First-principles data

| compound | symmetry | method | formation energy [eV atom⁻¹] |
|---|---|---|---|
| Bi4 Ni5 Sb4 Th6 | I-4, no. 82 | DFT (r2SCAN) | -0.88 |
| Mn4 Pd3 Ti2 | P4/nmm, no. 129 | DFT (r2SCAN) | -0.39 |